Computed values

PBEsol run on FeMn4Ni4Pt [P4/m] (remark: doubtful) finished: magnetocrystalline anisotropy energy (positive for an easy axis) = -0.225 meV atom⁻¹, K_MCA (> 0 for an easy axis) = -2.960 MJ/m³
PBEsol run on Co3Ni [P-6m2] (remark: doubtful: differences from other cells or methods may come from unequal k-meshes, smearings or other settings) finished: magnetocrystalline anisotropy energy (positive for an easy axis) = 0.016 meV atom⁻¹, K_MCA (> 0 for an easy axis) = 0.244 MJ/m³
PBEsol run on Co4IrNi [P3m1] (remark: doubtful) finished: magnetocrystalline anisotropy energy (positive for an easy axis) = 0.401 meV atom⁻¹, K_MCA (> 0 for an easy axis) = 5.700 MJ/m³
PBEsol run on Hf2FeN [P63/mmc] (remark: doubtful) finished: magnetocrystalline anisotropy energy (positive for an easy axis) = 0.049 meV atom⁻¹, K_MCA (> 0 for an easy axis) = 0.574 MJ/m³
PBEsol run on FeRu2 [I4/mmm] (remark: doubtful) finished: magnetocrystalline anisotropy energy (positive for an easy axis) = -0.050 meV atom⁻¹, K_MCA (> 0 for an easy axis) = -0.636 MJ/m³
PBEsol run on AuFeY2 [P4/mmm], +1.5% biaxial strain in the (001) plane (remark: doubtful) finished: magnetocrystalline anisotropy energy (positive for an easy axis) = -0.215 meV atom⁻¹, K_MCA (> 0 for an easy axis) = -1.675 MJ/m³, E_strained − E_unstrained = 2.278 meV atom⁻¹
LDA run on Fe3Al (triiron aluminide) [Fm-3m] (remark: doubtful) finished: magnetocrystalline anisotropy energy (positive for an easy axis) = 0.000 meV atom⁻¹, K_MCA (> 0 for an easy axis) = 0.000 MJ/m³, orbital moment m_orb of the most strongly magnetic element = 0.018 μB; vs experiment: magnetic anisotropy constant = -0.008 MJ/m³ (Fe3Al-type ordered, 298 K, K1, annealed, ordered)
rVV10 run on CoNbSe2 [P-4m2], +3.6% biaxial strain in the (001) plane, other dimensions held (remark: doubtful) finished: magnetocrystalline anisotropy energy (positive for an easy axis) = -0.042 meV atom⁻¹